Calculated properties

GeBi2SeTe3 (#160), +3.6% biaxial strain in the (11-20) plane, other dimensions held; GFN1-xTB (tight binding) (remark: without LO-TO splitting); highest phonon wavenumber at q = 0 (without LO–TO splitting) 223 1/cm